Computed values

GGA-PBEsol run on CsRbHCl [R3m, #160] finished: lowest optical phonon at the zone centre (negative if imaginary) = 50.35 cm⁻¹
DFT-LDA run on Pt7Ni2, (11-20) film, about 7 Å thick ({211} on the underlying cubic axes), with Au for the outermost Pt finished: net magnetic moment = 0.26 μB/atom
OFR2 run on magnesium rhodium aluminum boride (Mg₂Rh₅AlB₂) [P4/mbm, #127] finished: density of states within about 0.4 eV of the Fermi level = 0.281 states/eV per atom
TM run on AuAl intermetallic [Cmcm, #63], substitutional Cd impurity at the Al site (Cd_Al), on 1 of 12 sublattice sites (remark: doubtful: it includes the strain energy of another functional's geometry) finished: substitution energy = 0.47 eV
PET-OMat-S (machine-learned potential) run on cadmium mercury zinc selenide (Cd₃Hg₃Zn₂Se₈) [Cmm2, #35], neutral Hg monovacancy (V_Hg) (site 1 of 2), 32-atom supercell, elemental reference states finished: formation energy = 1.95 eV
HSE06 hybrid DFT run on Cd₂HgS₂Se (100) [Cmc2₁, #36], 6.3 Å thin film finished: ionization energy = 6.27 eV
rVV10 run on YClBr2 [C2/m], sheet, 5 layers finished: cleavage energy = 0.21 J/m2
r2SCAN meta-GGA run on MgSc₃Au₂ intermetallic [Pmc2₁, #26], substitutional Pb impurity at the Mg site (Pb_Mg), on 1 of 4 sublattice sites finished: substitution energy = 0.10 eV